(110)-oriented Ge2SiO6 surface (Ibam)
functional: r2SCAN meta-GGA
surface energy per unit area: 0.96 J/m²

(10-10)-oriented CaAg3HfTa3O12 surface (R3c)
functional: r2SCAN meta-GGA
surface energy per unit area: 1.17 J/m²

(100)-oriented Ru3Nb4O14 surface (P4_2/mnm)
functional: r2SCAN meta-GGA
surface energy per unit area: 1.28 J/m²

(210)-oriented Pt4Be surface (I4/m)
functional: r2SCAN meta-GGA
surface energy per unit area: 1.62 J/m²